Crystal, Symmetry, Case, Theory, Remark, Result
o-hafnium oxide, Pca21, "Pd hopping between interstitial positions, path: the lowest for long-range travel along one line, charge +2", HSE06, not checked against measurements, migration energy 2.22 eV
low-density a-InGaZnO4 (ρ = 5.24 g/cm³), -, "Ga atom (neighbours O at 1.81, 1.82, 1.88 and 1.90 Å; nearest metal Zn at 3.01 Å; 2.41 Å from the defect) at interstitial H (charge +1; as a hydroxyl; nearest metals Ga at 2.4 Å, Zn at 2.7 Å, Zn at 2.9 Å, Zn at 2.9 Å and Ga at 3.1 Å)", r2SCAN ΔSCF, "not checked against measurements; a learned potential made the glass; without the cell's charged background, about 0.2 eV higher per unit of positive charge", gallium 2p core-level binding energy minus its mean value in the film without defects 0.17 eV
O vacancy near the interface of amorphous HfO2 on monolayer WS2, -, "d = 4.2 Å from interface 1 into a-HfO2, local coordination 3 × Hf", HSE06+D3(BJ), one site in one model; shallow levels aren't counted; a lower structure may be missing, charge state stable throughout the bandgap of single-layer WS2 2 e
amorphous SiO2 with 4.1 OH per nm², -, "reaction O-H* + MoO2Cl2 → O-MoO2Cl* + HCl at a full inhibitor layer of trimethoxy(phenyl)silane (bound by SiPh(OMe)3 + H* → SiC8H11O2* + CH4O; 2.1 per nm²), 1.45 nm² cell, gas at 10 Pa", transition-state theory on ωB97M-V//r2SCAN+rVV10, not checked against measurements; one patch of a glass that a learned potential made; the slab has a lower form; with estimated vibrations, "activation energy for reaction out of the adsorbed state from the Arrhenius equation at 400 °C 0.57 eV; lg(k/s⁻¹) for the reaction starting from the adsorbed state, 400 °C 8.9; log10 of the backward rate constant (s⁻¹) at 400 °C 10.3; base-10 logarithm of the reactive sticking coefficient, 400 °C -3.1"
"Mo(110) surface reaction step Al(CH3)3I(s) + MoI3(s) → Al(CH3)2I(s) + Mo(CH3)I3(s), with (s) denoting an adsorbed surface species", -, -, optB88-vdW//rev-vdW-DF2, "the same calculation in rev-vdW-DF2 missed its lab check; an adsorbate has partly split; a pose with a barely broken bond is lower; a bond is so stretched that an adsorbate may be little more than its pieces; close to its periodic image, so may depend on the cell's size; the barrier may be far too high, as the path may not begin at the reactant's lowest pose; only an estimate, as no saddle converged; a reactant or product has no intact minimum", activation energy relative to the separately adsorbed reactants 0.55 eV
reaction Ru(EtCp)(dmpd)* → Ru(dmpd)* + (EtCp)* on Ru(0001) precovered with 3.8 NH per nm², -, "1.59 nm² cell, dmpd: 2,4-dimethylpentadienyl", harmonic transition-state theory on optB88-vdW//rev-vdW-DF2, "the same calculation in rev-vdW-DF2 missed its lab check on clean surfaces' barriers; any barrier to entering the layer is left out; the saddle is mainly another motion than the bond's breaking; may be too fast, as any rise to the separated fragments isn't counted", "log10 of the probability of reaction per impinging gas molecule at 300 °C, provided the layer does not block it -6.2"
silicon, Fd-3m, "ordered alloy formed by replacing 1 out of every 8 Si atoms with B, electrically neutral P-43m cell of Si7B, shear loading along [11-2] on (111), fully relaxed apart from the imposed shear", r²SCAN, -, strain normal to the shear plane at 1.4% shear strain 0.0 %; strain normal to the shear plane at 3.5% shear strain -0.1 %; strain normal to the shear plane at 7% shear strain -0.3 %; strain normal to the shear plane at 10.5% shear strain -0.5 %; strain normal to the shear plane at 14% shear strain -0.6 %; strain normal to the shear plane at 17.5% shear strain -0.7 %
reaction Cu(hfac)(vtms)* + O* → Cu(CF3C(O)CC(CF3)O)(vtms)* + OH* on Cu(111), -, "hfac: hexafluoroacetylacetonate, vtms: vinyltrimethylsilane, SiC5H12", optB88-vdW//rev-vdW-DF2, this method puts whole depositions too far uphill, Δ_rE for separately adsorbed species 0.02 eV